Computed values

transition-state theory on rev-vdW-DF2//r2SCAN+rVV10 gives tetrakis(ethylmethylamido)hafnium adsorbed on a full inhibitor layer of (dimethylamino)trimethylsilane (bound by SiMe3(NMe2) → SiC5H14N* + ½ H2; 1.9 per nm²) on pristine Ru(0001) (surface cell area 1.57 nm², p = 10 Pa) (remark: not checked against measurements; with estimated vibrations) a log10 of the equilibrium fractional coverage by the intact molecule, ignoring reactions (250 °C) of -11.6.
PBE0-D3(BJ)//ωB97X-D3(BJ) gives the gas-phase dissociation In(EtCp)Me → InMe + EtCp (remark: not checked against measurements) a bond dissociation energy at 0 K of 1.14 eV.